First-principles data

At the LAK on r2SCAN geometries level, an O atom (bonded to 2 In and 1 Zn; 3.78 Å from the defect) at interstitial H (charge +1; as a hydroxyl; nearest metals Ga at 2.3 Å, Zn at 2.5 Å, Zn at 2.6 Å, Ga at 2.6 Å and Zn at 2.8 Å) in non-crystalline InGaZnO4 formed by cooling at 270 kelvin per picosecond (remark: such values missed their lab check; a learned potential made the glass; includes a lasting rearrangement of the glass) shows a quadrupole coupling C_Q of ¹⁷O of 3.36 MHz.